At the r²SCAN level, Nb4GaB2P (space group P-6m2, no. 187) shows a D(EF) of 0.20 per eV per atom.
At the r²SCAN level, ordered Ba0.0625Sr0.1875Ca0.75 (space group P4/mmm, no. 123) shows a mass density of 1.95 g/cm³.
According to r2SCAN shifted to the HSE06 gap, Sr2Zn7F18 (space group P-1, no. 2) has a refractive index n at 35° from [010] (λ = 589 nm) of 1.51, an index of refraction at 589 nm along a principal axis tilted 62° from a of 1.51 and an index of refraction at 589 nm along a principal axis tilted 36° from a of 1.52.
According to r²SCAN, Ti2NiRh5 (space group Pbam, no. 55) has a stiffness matrix element C11 of 444 GPa, a stiffness matrix element C12 of 113 GPa, a stiffness matrix element C13 of 183 GPa, a stiffness matrix element C22 of 437 GPa, a stiffness matrix element C23 of 187 GPa and a stiffness matrix element C33 of 367 GPa.
At the r²SCAN level, BaAgRu2O8 (space group C2/m, no. 12) shows an average volume of silver atoms by Bader partitioning of 16.4 Å3, an average volume of barium atoms by Bader partitioning of 25.6 Å3, an average volume of ruthenium atoms by Bader partitioning of 12.5 Å3 and an average volume of oxygen atoms by Bader partitioning of 16.5 Å3.
According to r2SCAN+U+rVV10, Cs3NiCl5 (space group C2/m, no. 12) has a mass density of 3.55 g/cm³.
According to r2SCAN+U, potassium hexafluoromolybdate(III) (space group Fm-3m, no. 225) has an electron effective mass of 0.58 mₑ.
At the r²SCAN level, Na2CoSe2 (space group Ibam, no. 72) shows a mean-field transition temperature TMF of 440 K, a ΘCW of -456 K, an energy span of the magnon dispersion of 84 meV and a maximum magnon velocity v_max of 39 km/s.
According to r²SCAN, Ca2Pd4AlSi3 (space group P-4m2, no. 115) has a spectral width of the hyperbolic regime of 0.00 eV and an average interband contribution to Im(ε) in the 800–2500 nm range of 38.
At the r²SCAN level, Mg4MnB10 (space group P6/mmm, no. 191) shows a largest on-site spin moment (sphere-integrated) of 3.12 μB.
According to r²SCAN, LaNiRhP2 (space group P4/nmm, no. 129) has a bulk resistivity times mean free path along the axis where the product is largest of 47.1 ×10⁻¹⁶ Ω m².
According to r²SCAN, ordered Ta0.5Nb0.5Au2 (space group Cmmm, no. 65) has a real part of the dielectric function at 633 nm of -8.3 and an imaginary permittivity ε″ at 633 nm of 10.